At the PBEsol on HSE06 geometries level, Sr incorporated on the Hf sublattice adjacent to Nb incorporated on the Hf sublattice in monoclinic HfO2 (charge -2, spin 1/2, about C1 symmetry, nucleus: O with 3 Hf at 2.06 to 2.31 Å and 1 Nb at 2.32 Å, 2.32 Å from the atom with the most spin) shows a ¹⁷O A_iso of 0.06 MHz, a ¹⁷O anisotropic HFCC A_aniso (A∥ = A_iso + 2A_aniso) of -2.96 MHz and a N↑ − N↓ in the atom's Voronoi cell of 0.031 electrons.